amorphous HfO2 with 6.7 OH per 100 Å² of surface, reaction C6H15OSi* + H* → C6H16OSi at a full inhibitor layer of butyl(dimethylamino)dimethylsilane (bound by SiMe2(nBu)(NMe2) + H* → SiC6H15* + C2H7N; 2.5 per nm²), 1.19 nm² cell by optB88-vdW//r²SCAN+rVV10 (remark: r2SCAN+rVV10 missed its lab check on layers' densities and losses; crowded by its periodic images; one patch of a glass that a learned potential made) → activation energy (E_act) 0.40 eV
InGaZnO4 (amorphous), Ga atom (bonded to 5 O at 1.88 to 2.00 Å), defect-free, quenched sample 6 by r²SCAN with semicore states (remark: such values missed their lab check; a learned potential made the glass) → ⁷¹Ga C_Q 18.4 MHz
diamond-cubic Ge [Fd-3m], interstitial Pd by r²SCAN with HSE06 band edges (remark: a lower state may be missing; a further charge may be stable; this method missed its lab check) → only stable charge state 0.00 e
methyl-functionalized amorphous SiO2 (model of SiOCH) with 2.8 Si-CH3/nm² and 1.4 OH/nm², reaction O-H* + RuCpEt(CO)2 → O-RuEt(CO)2* + CpH (RuCpEt(CO)2 = dicarbonyl(cyclopentadienyl)(ethyl)ruthenium), 1.45 nm² cell by optB88-vdW//r²SCAN+rVV10 (remark: not checked against measurements; one patch of a glass that a learned potential made; the slab may have a lower form) → reaction energy from the separated reactants to the adsorbed products -0.14 eV, reaction energy including product desorption, relative to the separated reactants 0.94 eV, energy cost of desorbing the volatile by-product 1.09 eV
Rh3Te4 [C2/m, #12], r2SCAN structure, axes b < c < a by HSE06 + Boltzmann transport with a constant mean free path (remark: the same calculation in r2SCAN missed its lab check; a component's sign depends on the scattering that is assumed) → direction-averaged ordinary low-field Hall coefficient RH at 295 K (negative for electrons) 3.17 ×10⁻¹⁰ m³/C
Cl impurity at the Σ9 (221)[1-10] symmetric tilt grain boundary in face-centered cubic Cu, substituting for Cu 1.0 Å from the boundary plane, one solute atom per 0.77 nm² by DFT-r2SCAN (remark: this method missed its lab check) → dopant or impurity segregation energy, bulk Cu substitutional site as zero (negative if trapped) -0.61 eV
the aqueous equilibrium [WOF3(OH)(H2O)] + HF ⇌ [WOF4(H2O)] + H2O by ωB97M-V/SMD//B3LYP-D4 with 12 explicit outer waters plus a DLPNO-CCSD(T) correction found without them (remark: not checked against measurements, and ωB97M-V/SMD's mean absolute error on binding constants is 1.8 log units) → decadic logarithm of Keq at 25 °C -5.1
Ir(111)-(2×2) with 0.25 ML of O in fcc sites, surface O atom (bonded to Ir, and to C of the adsorbate; 0.9 Å above the adsorbate-free surface's top heavy atom) beside reacted hexafluorobutadiene (split into F (on Ir) and C4F5 (on Ir and O)), coverage 0.98 per nm² by r²SCAN ΔSCF on r²SCAN+rVV10 geometries (remark: its lab check passed, but had no case like this; other products may be lower) → O 1s binding energy (referenced to the Fermi level, calibrated to one measured line) 531.78 eV
HfRe2 [P63/mmc], r2SCAN structure by r²SCAN + spin-orbit coupling + Boltzmann transport with a constant mean free path (remark: the same calculation in r2SCAN missed its lab check) → low-field Hall coefficient R0 for H ∥ a at T = 295 K -1.18 ×10⁻¹⁰ m³/C, ordinary weak-field Hall coefficient at 295 K with the field along the c axis (negative for electron-like carriers) 2.13 ×10⁻¹⁰ m³/C, direction-averaged ordinary low-field Hall coefficient RH at 295 K (negative for electrons) -0.081 ×10⁻¹⁰ m³/C
a-In–Ga–Zn–O with cation ratio In:Ga:Zn = 1:4:1, O atom (bonded to 3 Ga; 3.63 Å from the defect) at interstitial H (charge +1; as a hydroxyl; nearest metals Ga at 2.3 Å, Zn at 2.5 Å, Ga at 2.5 Å, Ga at 2.5 Å and Zn at 2.8 Å) by HSE06 on r²SCAN geometries (remark: such values missed their lab check; a learned potential made the glass) → ¹⁷O NMR quadrupolar coupling parameter C_Q 4.52 MHz
surface reaction CH3CHCH3_ads → CH3CCH3_ads + H_ads on TiN(100), N/Ti termination by RPBE//rev-vdW-DF2 (remark: not checked against measurements) → reaction energy at infinite separation of the adsorbed species 1.70 eV
amorphous In-Ga oxide (In:Ga = 2:1), O atom (of a hydroxyl; neighbours Ga at 1.98 Å (which has 5 O), Ga at 2.10 Å (5 O), In at 2.14 Å (6 O); H at 1.005 Å; 1.01 Å from the defect) at interstitial H (charge +1; as a hydroxyl; nearest metals Ga at 2.5 Å, Ga at 2.6 Å, In at 2.7 Å, In at 2.8 Å and In at 2.9 Å) by HSE06 on r²SCAN geometries (remark: such values missed their lab check; a learned potential made the glass) → ¹⁷O NMR quadrupolar coupling parameter C_Q -4.35 MHz, electric field gradient asymmetry parameter 0.37